Computed values

When Mo2Ni (I4/mcm) (+1.6% biaxial strain in the (001) plane, other dimensions held) is calculated with PET-OMAD-S (machine-learned potential), the energy relative to the unstrained cell is 12.12 meV/atom and the mean in-plane stress, positive in tension is 8.503 GPa.